Simulation summary

The recoil ejection of Si(OH) from the surface of Si$_{0.5}$Ge$_{0.5}$(100) terminated with OH on the Si and H on the Ge of every mixed Si–Ge dimer, in an alternating arrangement along the row (Si(OH) kicked collectively along the outward normal, 2 Si–Si + 1 Si–Ge bonds to the surface, Si depth 2.18 Å below the top atom, cell area 1.22 nm², 0 K) was studied in HSE06 on r²SCAN geometries (remark: not checked against measurements), where its E$_{removal}$ (neutral Si(OH) to infinite separation, unrelaxed) equals 6.20 eV.
The recoil ejection of H from the surface of fluorinated monoclinic HfO2(001), with 7.6 bridging F per nm², then modified (added HF: 0.9 per nm²) (kick along the outward normal to the H atom, which has 1 H-O bond to the surface and lies 0.04 Å below the highest atom, 1.06 nm² cell at 0 K) was studied in r²SCAN (remark: not checked against measurements), where its energy to remove a neutral H atom to infinity without relaxation equals 5.41 eV.
The recoil ejection of SiI from the surface of Si(100)-(2×1), with one H on each dimer atom, then modified (H replaced by I: 5.1 per nm²) (kick along the outward normal to the group SiI as a whole, which has 3 Si-Si bonds to the surface and whose Si lies 2.35 Å below the highest atom, 1.18 nm² cell at 0 K) was studied in RPBE on r²SCAN geometries (remark: the same calculation in r2SCAN missed its lab check on differences between elements' cohesive energies), where its E$_{removal}$ (neutral SiI to infinite separation, unrelaxed) equals 5.14 eV.
Within HSE06 on r²SCAN geometries, the recoil ejection of Br from the surface of initially bare Ge(100), with buckled dimers (p(2×2)), then modified (added Br: 3.1 per nm²) (kick along the outward normal to the Br atom, which has 1 Br-Ge bond to the surface and is outermost, 1.28 nm² cell at 0 K) (remark: the same calculation in r2SCAN missed its lab check on differences between elements' cohesive energies) is found to have an energy to remove a neutral Br atom to infinity without relaxation of 3.16 eV.
Within RPBE on r²SCAN geometries, the recoil ejection of Si(OH)2 from the surface of originally bare, Si–O–Si-bridged α-quartz SiO$_{2}$(0001) to which HF has been added at 4.9 per nm² (whole Si(OH)$_{2}$ group kicked along the outward surface normal, 2 Si–O bonds to the surface, group's Si atom 1.32 Å below the topmost atom, 1.44 nm² cell, 0 K) (remark: not checked against measurements) is found to have an E$_{removal}$ (neutral Si(OH)$_{2}$ to infinite separation, unrelaxed) of 10.00 eV.
The recoil ejection of Ga(OH2) from the surface of initially bare amorphous InGaZnO4, then modified (added HCl: 12.0 per nm²) (kick along the outward normal to the group Ga(OH2) as a whole, which has 4 Ga-O bonds to the surface and whose Ga lies 6.90 Å below the highest atom, 1.16 nm² cell at 0 K) was studied in HSE06 on r²SCAN geometries (remark: not checked against measurements; a learned potential made the glass), where its E$_{removal}$ (neutral Ga(OH$_{2}$) to infinite separation, unrelaxed) equals 14.66 eV.
The recoil ejection of AlBr from the surface of initially bare Al(111), then modified (added Br: 3.6 per nm²) (kick along the outward normal to the group AlBr as a whole, which has 6 Al-Al bonds to the surface and whose Al lies 2.35 Å below the highest atom, 0.83 nm² cell at 0 K) was studied in r²SCAN (remark: this method missed its lab check on differences between elements' cohesive energies), where its E$_{removal}$ (neutral AlBr to infinite separation, unrelaxed) equals 2.43 eV.
Within r²SCAN+rVV10 on r²SCAN geometries, the recoil ejection of Ga from the surface of GaAs(100)-(2×2), ending in As-S pairs (kick along the outward normal to the Ga atom, which has 3 Ga-As and 1 Ga-S bonds to the surface and lies 1.50 Å below the highest atom, 1.28 nm² cell at 0 K) (remark: not checked against measurements) is found to have an energy to remove a neutral Ga atom to infinity without relaxation of 6.70 eV.
Within HSE06 on r²SCAN geometries, the recoil ejection of N from the surface of AlN(10-10), with one OH on each top Al and one H on each top N (kick along the outward normal to the N atom, which has 4 N-Al bonds to the surface and lies 3.08 Å below the highest atom, 0.93 nm² cell at 0 K) (remark: not checked against measurements) is found to have an energy to remove a neutral N atom to infinity without relaxation of 11.57 eV.